r²SCAN gives Sb in the Mo Σ17 (530)[001] symmetric tilt GB (bcc) (one solute atom per 0.87 nm²) (remark: only its sign was checked against measurements) a ΔW_sep per solute atom (Rice-Wang), as-cleaved solute site, negative for embrittlement of -1.63 eV and a Δ(2γ_int), solute left at its as-cleaved site of -0.30 J/m2. GGA-PBEsol predicts that zirconium at the coincidence-lattice interface of rhodium (111) with the (0001) face of β-phase Si3N4 (one solute atom per 1.56 nm², matched at 25:3 surface cells, rotated by 30°, Si3N4 strained by 2% and 2%) (remark: the same calculation in r2SCAN missed its lab check; an idealized interface, with no sites tried inside the Si3N4; the fracture surfaces are metastable; includes a transfer of charge that parted faces wouldn't have) has a ΔW_sep per solute atom (Rice-Wang), solute on the Si3N4 fracture surface, negative for embrittlement of 1.03 eV. GGA-PBEsol predicts that Zn at the Σ9 (114)[1-10] symmetric tilt grain boundary in bcc W (one solute atom per 0.85 nm²) (remark: only its sign in r2SCAN was checked against measurements) has a ΔW_sep per solute atom (Rice-Wang), as-cleaved solute site, negative for embrittlement of -1.41 eV. r²SCAN gives Zn at the coincidence-site interface formed by Cu(111) and wurtzite-type AlN(0001) with Al termination (one solute atom per 0.72 nm², matched at 13:9 surface cells, rotated by 13.9°, AlN strained by -2.2% and -2.2%) (remark: this method missed its lab check; an idealized interface, with no sites tried inside the AlN; the conductor would break within itself first; includes a transfer of charge that parted faces wouldn't have) a ΔW_sep per solute atom (Rice-Wang), solute on the AlN fracture surface, negative for embrittlement of 0.36 eV and a change in interfacial work of separation ΔW_sep per area, solute on the AlN side after fracture of 0.08 J/m2. RPBE gives tin at the Σ13 (31-40)[0001] symmetric tilt boundary of hexagonal close-packed Ru (one solute atom per 0.83 nm²) (remark: only its sign in r2SCAN was checked against measurements; the host has moments that may be an artifact) a ΔW_sep per solute atom (Rice-Wang), as-cleaved solute site, negative for embrittlement of -1.21 eV. r²SCAN gives tin atom replacing rhodium at the Σ3 [1-10](112) symmetric tilt grain boundary in RhAl of CsCl type (one solute atom per 0.87 nm²) (remark: not checked against measurements) a Rice-Wang change in work of separation per solute atom, solute at its most stable site on either fracture surface (negative if embrittling) of -3.61 eV, a Δ(2γ_int), solute at its most stable site on either fracture surface of -0.67 J/m2 and a surface segregation energy from a substitutional site in bulk RhAl, solute at its most stable site on either fracture surface (negative if bound) of -5.39 eV. GGA-PBEsol predicts that Ta in the Σ5 (001) twist grain boundary of FCC Ir (one solute atom per 0.74 nm²) (remark: only its sign in r2SCAN was checked against measurements) has a Rice-Wang change in work of separation per solute atom, solute at its most stable site on either fracture surface (negative if embrittling) of -0.11 eV. GGA-PBEsol gives the Ni impurity at the Mo(110)/bcc-Ta(110) coincidence-site-lattice interface (one solute atom per 0.63 nm², matched at 9:8 surface cells, rotated by 19.5°, Ta strained by 1.1% and 1.1%) (remark: the same calculation in r2SCAN missed its lab check; an idealized interface, with no sites tried inside the Ta; an atom of the conductor has entered the other material) a Rice-Wang embrittlement energy per solute atom, signed negative for embrittlers and positive for cohesion enhancers, solute ending up on the Mo fracture surface of -0.48 eV. RPBE gives Ru-for-Si substitution at the (211) twin boundary in C11b WSi2 (one solute atom per 0.85 nm²) (remark: not checked against measurements) a ΔW_sep per solute atom (Rice-Wang), as-cleaved solute site, negative for embrittlement of 1.35 eV. GGA-PBEsol gives Ru at the coincidence interface of Ir(111) with Ti(0001) (one solute atom per 1.02 nm², matched at 16:13 surface cells, rotated by 13.9°, Ti strained by 2.7% and 2.7%) (remark: the same calculation in r2SCAN missed its lab check; an idealized interface, with no sites tried inside the Ti; the interface's composition is only metastable; a lower structure may exist; the conductor would break within itself first) a Rice-Wang embrittlement energy per solute atom, signed negative for embrittlers and positive for cohesion enhancers, solute ending up on the Ti fracture surface of -0.11 eV. GGA-PBEsol gives interstitial C at the metastable form of the coincidence interface of NiAl(110) with N-terminated wurtzite AlN(000-1) (one solute atom per 0.93 nm², matched at 8:11 surface cells, rotated by 12.4°, AlN strained by 3.7% and -2.7%) (remark: the same calculation in r2SCAN missed its lab check; an idealized interface, with no sites tried inside the AlN; the clean interface may be only metastable; the fracture surfaces are metastable; the conductor would break within itself first) a ΔW_sep per solute atom (Rice-Wang), solute on the NiAl fracture surface, negative for embrittlement of -0.48 eV. RPBE gives Sb at the coincidence-site-lattice interface Cu(111)/bcc Ta(110) (one solute atom per 0.78 nm², matched at 14:10 surface cells, rotated by 10.2°, Ta strained by 3.1% and -2.7%) (remark: the same calculation in r2SCAN missed its lab check; an idealized interface, with no sites tried inside the Ta; the conductor would break within itself first) a Rice-Wang embrittlement energy per solute atom, signed negative for embrittlers and positive for cohesion enhancers, solute ending up on the Cu fracture surface of -0.88 eV. r²SCAN predicts that the Ti_Si substitutional defect at the (111) twin boundary in MnP-type NiSi (one solute atom per 1.14 nm²) (remark: not checked against measurements; the cut leaves faces that lie above the crystal's plain ones) has a Rice-Wang change in work of separation per solute atom, solute at its most stable site on either fracture surface (negative if embrittling) of -0.42 eV, a Δ(2γ_int), solute at its most stable site on either fracture surface of -0.06 J/m2 and a surface segregation energy from a substitutional site in bulk NiSi, solute at its most stable site on either fracture surface (negative if bound) of -0.84 eV. RPBE gives Cu_Mo substitutional defect at the coincidence-site interface of tetragonal-phase MoSi2(110) and Ta-terminated WC-structured TaN(0001) (one solute atom per 0.71 nm², matched at 4:9 surface cells, rotated by 0.1°, TaN strained by 2.8% and 2.5%) (remark: the same calculation in r2SCAN missed its lab check; an idealized interface, with no sites tried inside the TaN; the conductor would break within itself first) a ΔW_sep per solute atom (Rice-Wang), solute on the MoSi2 fracture surface, negative for embrittlement of -0.58 eV. RPBE gives Ag replacing Al at the (112)[1-10] STGB in θ-CuAl2 (one solute atom per 0.83 nm²) (remark: not checked against measurements; the fracture surfaces are metastable) a ΔW_sep per solute atom (Rice-Wang), as-cleaved solute site, negative for embrittlement of 0.15 eV. RPBE predicts that titanium on the aluminum sublattice at the (113)[1-10] symmetric tilt CSL boundary (Σ = 11) in the L1_2 phase of Al3Sc (one solute atom per 1.11 nm²) (remark: not checked against measurements) has a Rice-Wang change in work of separation per solute atom, solute at its most stable site on either fracture surface (negative if embrittling) of 0.20 eV. RPBE predicts that Co substituting for Cu at the coincidence interface of Al-terminated θ-CuAl2(001) with Ti(0001) (one solute atom per 1.08 nm², matched at 3:15 surface cells, rotated by 15°, Ti strained by 0.1% and -3.6%) (remark: the same calculation in r2SCAN missed its lab check; an idealized interface, with no sites tried inside the Ti; the partner has distorted; the interface was relaxed in a higher electronic state; its electronic state is unsure; the conductor would break within itself first; the fracture surfaces are metastable) has a ΔW_sep per solute atom (Rice-Wang), solute on the CuAl2 fracture surface, negative for embrittlement of -0.18 eV. GGA-PBEsol predicts that Ni in the symmetric tilt Σ3(112)/[1-10] GB of fcc Al (one solute atom per 0.78 nm²) (remark: only its sign in r2SCAN was checked against measurements; may depend on the cell's size) has a ΔW_sep per solute atom (Rice-Wang), as-cleaved solute site, negative for embrittlement of 1.00 eV. RPBE predicts that tellurium at the coincidence-lattice interface of copper (111) with the (0001) face of β-phase Si3N4 (one solute atom per 0.50 nm², matched at 9:1 surface cells, rotated by 0°, Si3N4 strained by -0.3% and -0.3%) (remark: the same calculation in r2SCAN missed its lab check; an idealized interface, with no sites tried inside the Si3N4; the conductor would break within itself first; the fracture surfaces are metastable) has a Rice-Wang embrittlement energy per solute atom, signed negative for embrittlers and positive for cohesion enhancers, solute ending up on the Cu fracture surface of -1.67 eV. r²SCAN predicts that Sb in place of Si at the CSL interface of tetragonal MoSi2(110) with body-centered cubic Ta(110) (one solute atom per 1.06 nm², matched at 3:7 surface cells, rotated by 24.7°, Ta strained by 1.4% and -3.1%) (remark: this method missed its lab check; an idealized interface, with no sites tried inside the Ta; the conductor would break within itself first) has a Rice-Wang embrittlement energy per solute atom, signed negative for embrittlers and positive for cohesion enhancers, solute ending up on the Ta fracture surface of -2.64 eV and a change in work of separation per area for cleavage that leaves the solute on tantalum of -0.40 J/m2. RPBE predicts that Mn substituting for Ir at the coincidence interface of IrAl(110) with Ta-terminated WC-type TaN(0001) (one solute atom per 1.14 nm², matched at 9:16 surface cells, rotated by 5.9°, TaN strained by -0.4% and -4.2%) (remark: the same calculation in r2SCAN missed its lab check; an idealized interface, with no sites tried inside the TaN; the conductor would break within itself first) has a ΔW_sep per solute atom (Rice-Wang), solute on the IrAl fracture surface, negative for embrittlement of -0.39 eV. r²SCAN predicts that Cu (fcc) sigma-9 (114)[1-10] symmetric tilt boundary containing F (one solute atom per 1.08 nm²) (remark: only its sign was checked against measurements) has a ΔW_sep per solute atom (Rice-Wang), as-cleaved solute site, negative for embrittlement of -1.84 eV and a Δ(2γ_int), solute left at its as-cleaved site of -0.27 J/m2. r²SCAN predicts that C substituting for Si at the metastable form of the coincidence interface of Si-terminated NiSi2(111) with N-terminated TiN(111) (one solute atom per 0.88 nm², matched at 7:12 surface cells, rotated by 10.9°, TiN strained by -2.8% and -2.8%) (remark: this method missed its lab check; an idealized interface, with no sites tried inside the TiN; the clean interface may be only metastable; the conductor would break within itself first; the fracture surfaces are metastable) has a ΔW_sep per solute atom (Rice-Wang), solute on the NiSi2 fracture surface, negative for embrittlement of 0.42 eV and a change in interfacial work of separation ΔW_sep per area, solute on the NiSi2 side after fracture of 0.08 J/m2. RPBE predicts that tungsten at the coincidence-lattice interface of iridium (111) with the nitrogen-terminated (111) face of TiN (one solute atom per 1.02 nm², matched at 16:13 surface cells, rotated by 13.9°, TiN strained by 0.8% and 0.8%) (remark: the same calculation in r2SCAN missed its lab check; an idealized interface, with no sites tried inside the TiN) has a ΔW_sep per solute atom (Rice-Wang), solute on the TiN fracture surface, negative for embrittlement of 1.31 eV.